1. Ni2Mn3Fe(PO4)6 (P1): r²SCAN+U absolute difference between majority- and minority-spin VBM energies 0.84 eV, spin splitting between the conduction band edges 0.38 eV
2. RbCm(SO4)2 (P2/c): hybrid DFT (HSE06) calculated minimum vertical gap between the valence and conduction bands 7.03 eV, calculated energy gap including spin-orbit interaction 6.27 eV
3. Sc2NiIn2Sn4 (Cmmm): DFT (r2SCAN) ħω_p (intraband, unscreened) 4.64 eV, smallest eigenvalue of the unscreened plasma frequency tensor 3.20 eV, lowest plasmon frequency 13.66 eV, Q_LSP (−ε′/ε″) at 633 nm 0.08, solar absorptance at zero transmittance 37 %, visible light transmission (VLT) through a 10 nm film 20 %
4. LiYb(CN2)2 (Pbcn): r²SCAN shifted to the HSE06 gap threshold energy for direct absorption of 1 per micrometer 3.23 eV, calculated onset energy in excess of the band gap Eg 0.26 eV, threshold energy for direct absorption of 10 per micrometer 3.32 eV, α_dir(589 nm) 0.00 per μm, maximum theoretical PV efficiency for a 0.5-micrometer-thick absorber (direct absorption only) 3.3 %
5. La3Rh2IrSn3 (P-62m): DFT (r2SCAN) elastic constant C11 133 GPa, elastic constant C12 86.5 GPa, elastic constant C13 81.7 GPa, elastic constant C33 168 GPa, elastic constant C44 44.0 GPa
6. ZnBeS2 (P-4m2): r²SCAN shifted to the HSE06 gap refractive index in the long-wavelength limit 2.27, electronic dielectric constant 5.14, index of refraction at 589 nm 2.34, optical birefringence (λ → ∞) 0.027, birefringence value (Δn) at λ = 589 nm 0.030, reciprocal dispersive power 26
7. Ag3TaSe4 (P-43m): r²SCAN+rVV10 Ta–Se nearest-neighbor distance 2.47 Å, Ag–Se nearest-neighbor distance 2.61 Å
8. PrVO4 (P21/c): DFT (r2SCAN) energy separation between the two highest valence bands 0.00 eV